Simulation summary

NaLiO2 in P-6m2 by RPA@r2SCAN => ΔHf -1.25 eV per atom